First-principles data

hydroxylated α-cristobalite SiO₂(101) (single silanols, 4.9 OH/nm²), band of the symmetric C-H stretch of CH3 bonded to N (6 modes per cell) at the reacting site after the step Zn-O-H* + Hf(NMe2)4 → Zn-O-Hf(NMe2)3* + HNMe2 (earlier: ZnMe2 binds at O-H and loses Me as CH4, then H2O replaces the grafted group's Me with OH, releasing CH4), in-plane cell area of 1.6 nm²; r2SCAN+rVV10 (remark: not checked against measurements; the product may have lower forms); surface-normal component of the infrared intensity per cell: 150 km/mol
a-InGaO (In:Ga = 2:1), Ga atom (bonded to 4 O; 3.32 Å from the defect) at two interstitial H from a split H2 (charge 0; as one H on metal and a hydroxyl; the metals nearest to either H are In at 1.7 Å, Ga at 2.5 Å, In at 2.7 Å, In at 2.8 Å and In at 3.0 Å); LAK on r2SCAN geometries (remark: such values missed their lab check; a learned potential made the glass); ⁷¹Ga quadrupolar coupling constant C_Q: 25.2 MHz
diamond-cubic germanium in Fd3̄m, substitutional vanadium, at the measured lattice, charge -1, spin 1, about Td symmetry, nucleus: Ge with 4 Ge at 2.44 to 2.45 Å, 6.19 Å from the atom with the most spin, mean of 12 alike; HSE06 (remark: the isotropic part lacks core polarization); germanium-73 hyperfine tensor eigenvalue closest to zero: 1.28 MHz; germanium-73 hyperfine tensor eigenvalue with the middle absolute value: 1.32 MHz; germanium-73 hyperfine interaction along the principal axis of strongest coupling: 1.66 MHz
CHC(O)CHC(CH)O* on Ir(100); rev-vdW-DF2 (remark: this method missed its lab check); energy of formation from CH₄(g), H₂O(g) and H₂(g): 4.91 eV
amorphous multicomponent oxide with In, Ga and Zn cations in a mole ratio of 1:2:1, O atom (bonded to 1 In and 3 Ga; 4.00 Å from the defect) at interstitial H (charge -1; as H on metal; nearest metals Zn at 1.6 Å, Zn at 1.8 Å, Zn at 2.9 Å, In at 3.3 Å and Ga at 3.5 Å); r2SCAN (remark: such values missed their lab check; a learned potential made the glass; usually not the lowest form at this charge; includes a lasting rearrangement of the glass); ¹⁷O C_Q: 4.09 MHz; ηQ: 0.50
reaction Mo((CH₃)₃CN)2(N(CH₃)₂)2* → Mo((CH₃)₃CN)2(N(CH₃)₂)* + N(CH₃)₂* on Mo(321) precovered with 9.0 NH per nm², in-plane cell area 1.67 nm²; harmonic transition-state theory on RPBE//rev-vdW-DF2 (remark: the layer rearranges into a higher form than its reference, and a lower one may exist; it may split as it lands; the search may have missed a lower arrangement of the layer; may be too fast, as any rise to the separated fragments isn't counted; the reactant is unbound in this method, so this means little); decadic logarithm of the forward rate coefficient in s⁻¹ at 200 °C: 8.2; decadic logarithm of the forward rate coefficient in s⁻¹ at 300 °C: 9.1; decadic logarithm of the forward rate coefficient in s⁻¹ at 400 °C: 9.7
amorphous phase of As₂Se₃, one triplet O2 molecule; rev-vdW-DF2 on r2SCAN+rVV10 geometries (remark: not checked against measurements; a learned potential made the glass; the search can miss sites where the gas takes an electron or reacts); insertion energy at the most favorable site (from the gas phase, negative when bound, median across 5 cells): -0.17 eV
a-GaZnO (Ga:Zn = 1:1), O atom (bonded to 2 Ga and 1 Zn at 1.83 to 1.98 Å) (the lower in coupling of 2 such), quenched, defect-free, sample ID 6; r2SCAN (remark: such values missed their lab check; a learned potential made the glass); ¹⁷O C_Q: 4.82 MHz; ηQ: 0.37
atomic I on NbSi₂(101̄2), Si termination, precovered by 5.2 I per nm², in-plane cell area 1.53 nm²; optB88-vdW//rev-vdW-DF2 (remark: the same calculation in rev-vdW-DF2 missed its lab check on clean surfaces); ΔE_ads (negative for stable adsorption): -2.58 eV; change in E_ads with respect to the pristine surface (positive = less strongly bound): 0.19 eV
a-InZnO (In:Zn = 1:5), O atom (bonded to 2 In and 2 Zn; 3.60 Å from the defect) at an O vacancy (charge +2; the missing O was bonded to 1 In and 3 Zn; nearest metals Zn at 2.4 Å, Zn at 2.5 Å, Zn at 2.7 Å, Zn at 3.1 Å and In at 3.1 Å); LAK on r2SCAN geometries (remark: such values missed their lab check; a learned potential made the glass; includes a lasting rearrangement of the glass); ¹⁷O C_Q: -1.60 MHz
missing As atom with added F near the Al₂O₃-on-Ga-terminated-GaAs(001) interface, 1.7 Å from interface 1 into the GaAs, whose upper (001) face is cation-terminated and abuts Al₂O₃; HISS (remark: one site in one model; the defect moves or rebonds away from this site; includes a wider rearrangement of the stack; a lower state of another sort isn't counted; its depth differs with its charge; not checked against measurements); binding energy relative to an isolated F atom with the Fermi level at midgap of GaAs (positive = bound): 5.19 eV
cassiterite (tin dioxide), diffusion of interstitial manganese, path: the lowest for long-range travel along one line, charge +2; DD-r2SCAN (remark: the supercell may bias an open shell's anisotropy; not checked against measurements); ∂Em/∂ε_biax in the (001) plane, tensile strain positive: -8 meV/%; strain derivative of the migration barrier for uniaxial stress along [100] (tensile strain positive): -2 meV/%
wurtzite gallium nitride in P6₃mc, fluorine substitutional on nitrogen complexed with a manganese substitutional on gallium (FN–MnGa), charge -1, spin 5/2, about C1 symmetry, nucleus: Ga with 4 N at 1.92 to 1.95 Å, 3.24 Å from the atom with the most spin; HSE06 (remark: the isotropic part lacks core polarization); ⁶⁹Ga A-tensor eigenvalue of least magnitude: 9.09 MHz; gallium-69 hyperfine parameter along the principal axis of second-strongest coupling: 9.77 MHz; principal value of A(⁶⁹Ga) with the greatest magnitude: 11.5 MHz
zinc blende gallium arsenide in F4̄3m, molybdenum in an interstitial position (Moᵢ), minimum-energy configuration at every charge state; r2SCAN; minimum eigenvalue of the elastic dipole tensor P(q = +1), electron chemical potential at the VBM (positive for a defect that expands the host): 4.0 eV; second-largest principal value of the elastic dipole tensor Pij at q = +1 with the Fermi level at the valence band edge (positive sign for expansion): 4.0 eV; highest elastic dipole principal value for the defect with charge +1, Fermi level at the top of the valence band (expansion positive): 5.8 eV
amorphous In-Ga-Zn oxide (In:Ga:Zn = 1:4:1), O atom (neighbours Ga at 1.86 Å (which has 5 O), Ga at 1.87 Å (5 O), Ga at 1.94 Å (5 O); 2.64 Å from the defect) at an O vacancy (charge 0; the missing O was bonded to 1 In, 1 Ga and 1 Zn; nearest metals In at 2.3 Å, Zn at 2.3 Å, Ga at 2.6 Å, Ga at 2.6 Å and Zn at 3.2 Å); LAK with a full core hole on r2SCAN geometries (remark: such values missed their lab check; a learned potential made the glass; it may ionize in a larger cell; includes a lasting rearrangement of the glass); change in oxygen K-edge X-ray absorption onset energy from that of the same atom without the defect: -0.27 eV; O K-edge XAS spectral centroid relative to that of the same atom in the absence of the defect: 0.34 eV
polar o-Hf₀.₅Zr₀.₅O₂ co-doped with cation-site La (3.12%) and anion-site H (1.56%), fully relaxed, one Zr₁₆Hf₁₅LaO₆₃H special quasirandom structure (SQS), single-domain, x_1 along the long axis and x_3 along P, with P referenced to fluorite; LDA (remark: not checked against measurements); stiffness tensor element c44: 90 GPa; stiffness tensor element c55: 93 GPa; stiffness tensor element c66: 130 GPa